## InUI6 (space group No. 148)
r²SCAN+U results
theoretical Eg: 0.7 eV

## Sr2Ca2Cu3GaO9 (space group No. 46)
DFT-HSE06 results
theoretical Eg: 0.0 eV

## Ca2MnNi3As4 (space group No. 115)
DFT-HSE06 results
theoretical Eg: 0.0 eV

## RbC6O2Br4 (space group No. 19)
DFT-HSE06 results
theoretical Eg: 1.3 eV

## ordered In0.5GaAl0.5O3 (space group No. 15)
DFT-HSE06 results
theoretical Eg: 3.8 eV

## Fr3AlH6 (space group No. 225)
DFT-HSE06 results
theoretical Eg: 3.0 eV

## BaMgBe2Cl8 (space group No. 148)
DFT-HSE06 results
theoretical Eg: 6.6 eV

## Na3B6O10Cl (space group P212121)
DFT-HSE06 results
theoretical Eg: 6.8 eV

## C8H18Cl4N2O4Pt (space group No. 14)
r²SCAN+rVV10 results
theoretical Eg: 2.5 eV

## MgMo2Rh3 (space group No. 123)
DFT-r2SCAN results
theoretical Eg: 0.0 eV

## FeRhAu (space group No. 63)
DFT-HSE06 results
theoretical Eg: 0.0 eV

## Li2MgCdBi2 (space group P-4m2)
DFT-HSE06 results
theoretical Eg: 0.3 eV

## RbSrInBr6 (space group No. 163)
DFT-HSE06 results
theoretical Eg: 4.1 eV

## SrHgUBr6 (space group P-31c)
r²SCAN+rVV10 results
theoretical Eg: 0.5 eV

## PdAsO4·H2O (space group C2/c)
DFT-HSE06 results
theoretical Eg: 2.8 eV

## Y2BiF11 (space group No. 72)
DFT-HSE06 results
theoretical Eg: 3.3 eV